Simulation summary

[PBEsol+DMFT] PdCuAsSeS (Cmc2₁, No. 36): calculated band gap = 0.00 eV
[HSE06@PBE] ZnAl₂SiN₄ (Pm, No. 6): calculated band gap = 4.01 eV
[r2SCAN] Ga₂Al₂BAs₅ (R3m, No. 160), uniaxial strain ε = -2.4% along [0001]: calculated band gap = 0.38 eV
[vdW-DF2] TiSn2S3Se3 (R3) (remark: doubtful: the gap is so narrow that the bands may be crossed or inverted): calculated band gap = 0.03 eV
[HSE06] TiAgSi₂ (P4/nmm, No. 129): calculated band gap = 0.00 eV
[r2SCAN] PbB₂ZrO₆ (R-3, No. 148), 12 GPa: calculated band gap = 4.09 eV
[PBE0] ordered Mg₀.₄Hg₀.₆S₀.₈Se₀.₂ (I-4m2, No. 119): calculated band gap = 2.08 eV
[PBE0-1/3] Ca₄Sn₂S₃O₅ (Pm, No. 6): calculated band gap = 3.20 eV